OsCaBa2O6 [Fm-3m] (+0.75% biaxial strain in the (111) plane) was studied in PET-OMat-S (machine-learned potential), where its elastic strain energy equals 0.941 meV per atom and its average in-plane stress (tensile positive) equals 1.337 GPa.